Simulation summary

DFT-r2SCAN run on amorphous Fe56B35P9 (remark: a learned potential made the glass) finished: dens. = 6.552 g/cm3, mean coordination number ⟨r⟩ = 11.1, mean bond length ⟨d⟩ = 2.343 Å, E_form = -0.0340 eV/atom
r2SCAN+rVV10 run on amorphous La52Hf33Nb15 oxide (remark: a learned potential made the glass) finished: dens. = 6.923 g/cm3, elastic modulus = 92.5 GPa, mean number of nearest neighbours around a cation = 6.52, mean bond length ⟨d⟩ = 2.302 Å, E_form = -3.63 eV/atom
r2SCAN+rVV10 run on Si0.06Se0.73S0.21 glass (remark: a learned potential made the glass) finished: dens. = 3.635 g/cm3, elastic modulus = 11.2 GPa, mean coordination number ⟨r⟩ = 2.12, mean bond length ⟨d⟩ = 2.284 Å, E_form = -0.00203 eV/atom
r2SCAN+rVV10 run on LaHfOxNy glass (La:Hf = 68:32, O:N = 77:23) (remark: a learned potential made the glass) finished: dens. = 7.177 g/cm3, elastic modulus = 85.8 GPa, mean number of nearest neighbours around a cation = 6.11, mean bond length ⟨d⟩ = 2.377 Å, E_form = -3.19 eV/atom